MgScInCl6 (space group P-31c)
functional: r2SCAN+rVV10
electron effective mass m_n* (density of states): 6.8 m0
effective density of states for electrons at T = 300 K: 4.4e+20 cm⁻³
ΔE to next CB: 0.00 eV
effective mass of holes: 0.85 m0
effective hole mass for density of states calculations: 0.84 m0
effective DOS N_v (T = 300 K): 1.9e+19 cm⁻³

Rb3Tm2Cu4Br13 (space group Pn-3)
functional: r2SCAN+rVV10
mean Bader basin volume V_Bader of Rb: 29.8 Å3
mean Bader basin volume V_Bader of Tm: 14.6 Å3
mean Bader basin volume V_Bader of Cu: 15.4 Å3
mean Bader basin volume V_Bader of Br: 35.8 Å3

Ca2GaGe3 (space group Fmmm)
functional: DFT-r2SCAN
plasma frequency: 4.81 eV
√⟨v_F²⟩: 7.60 ×10⁵ m/s
product of resistivity and mean free path: 17.3 ×10⁻¹⁶ Ω m²
smallest principal plasma frequency: 2.77 eV
plasma frequency along the direction where it is highest: 6.66 eV
ρ_0λ along the best axis: 9.78 ×10⁻¹⁶ Ω m²

CoRuAl2 (space group P4/mmm)
functional: DFT-r2SCAN
main component V_zz of the EFG tensor at Co: 1.98 ×10²¹ V/m²
η_Q(Co): 0.90
magnitude of C_Q(Co): 20.1 MHz
highest nuclear quadrupole resonance frequency of cobalt: 3.93 MHz
main component V_zz of the EFG tensor at Ru: -1.09 ×10²¹ V/m²
η_Q(Ru): 0.93

BaLaPd4Sn2 (space group P-6m2)
functional: DFT-r2SCAN
cell volume per atom: 24.2 Å3/atom

Ag2TeSeS2 (space group Cmc21)
functional: r2SCAN+rVV10 shifted to the HSE06 gap
refractive index for 589 nm light polarised parallel to the a-axis: 3.63
refractive index n_b at 589 nm: 3.06
refractive index along the c axis at 589 nm: 3.29

MgNb4Rh5 (space group P4/mmm)
functional: DFT-r2SCAN
mean Bader basin volume V_Bader of Mg: 5.2 Å3
mean Bader basin volume V_Bader of Nb: 13.5 Å3
mean Bader basin volume V_Bader of Rh: 19.1 Å3

BiScO3 (space group R3m)
functional: r2SCAN + SOC
valence-band spin splitting: 0.00 meV
magnitude of the conduction-band spin splitting: 57 meV
SOC-induced spin-splitting parameter α (conduction band): 0.57 eV Å

Mg2Pt2Al (space group C2/c)
functional: DFT-r2SCAN
400–700 nm absorption cross section per volume of a sphere in water in the small-particle limit: 21 μm²/μm³
700–1350 nm absorption cross section per volume of a sphere in water in the small-particle limit: 5.5 μm²/μm³

NaLaBr4 (space group P2/c)
functional: r2SCAN+rVV10
mean Bader basin volume V_Bader of Na: 9.5 Å3
mean Bader basin volume V_Bader of La: 22.1 Å3
mean Bader basin volume V_Bader of Br: 42.0 Å3

TiGeTe6 (space group C2/m)
functional: r2SCAN+rVV10
VBM-referenced center of mass of the occupied Te 5s partial DOS: -11.21 eV
electron occupation of the 5p subshell per tellurium atom: 4.1
VBM-referenced center of mass of the occupied Te 5p partial DOS: -2.89 eV

Li2TiV3O8 (space group R-3m)
functional: r2SCAN+U
η_Q(V): 0.78
magnitude of C_Q(V): 9.26 MHz
highest nuclear quadrupole resonance frequency of vanadium: 1.86 MHz

Sr2CuAu3Ge4 (space group P-4m2)
functional: DFT-r2SCAN
computed band gap including spin-orbit coupling: 0.00 eV

CeSe4Br6 (space group P-1)
functional: r2SCAN+rVV10
distance to the convex hull: 14 meV/atom
E_coh: 3.02 eV/atom
ρ: 4.39 g/cm³

Ba6SrCa2 (space group Fmmm)
functional: DFT-r2SCAN
resistivity–mean free path product along the worst axis: 72.9 ×10⁻¹⁶ Ω m²
transport spin polarisation: 4 %

TlBi3O4Cl2 (space group Amm2)
functional: r2SCAN+rVV10
splitting of the top two valence bands: 0.81 eV

KCa2TcN4 (space group Pmn21)
functional: DFT-r2SCAN
m_e* along b: 2.0 m0
electron mass parallel to the c-axis: 2.2 m0
m_e* along a: 28 m0

CaRu2B2 (space group C2/c)
functional: DFT-r2SCAN
average interband ε₂ between 800 and 2500 nm: 28

Li2WBr6 (space group R-3)
functional: r2SCAN+U+rVV10
mean Bader basin volume V_Bader of Li: 3.8 Å3
mean Bader basin volume V_Bader of W: 14.4 Å3
mean Bader basin volume V_Bader of Br: 34.8 Å3

PbTiO3 (space group Cc)
functional: DFT-r2SCAN
splitting of the top two valence bands: 0.00 eV

Zr2TiPt9 (space group P4/mmm)
functional: DFT-r2SCAN
plasma frequency: 1.96 eV
√⟨v_F²⟩: 3.77 ×10⁵ m/s
product of resistivity and mean free path: 61.1 ×10⁻¹⁶ Ω m²
smallest principal plasma frequency: 1.61 eV
plasma frequency along the direction where it is highest: 2.11 eV
ρ_0λ along the best axis: 57.8 ×10⁻¹⁶ Ω m²

Cu3VTe2S2 (space group Cmm2)
functional: r2SCAN + SOC
E_g (r2SCAN+SOC): 0.63 eV

VNi9Sn2 (space group P4/mmm)
functional: DFT-r2SCAN
main component V_zz of the EFG tensor at V: 1.05 ×10²¹ V/m²
η_Q(V): 0.00
magnitude of C_Q(V): 1.32 MHz
highest nuclear quadrupole resonance frequency of vanadium: 0.283 MHz
main component V_zz of the EFG tensor at Sn: 1.19 ×10²¹ V/m²
η_Q(Sn): 0.00

VGa12Al6 (space group R-3)
functional: DFT-r2SCAN
distance between nearest gallium atoms: 2.59 Å
nearest-neighbour bond length d(Ga–Al): 2.63 Å
nearest-neighbour bond length d(V–Al): 2.64 Å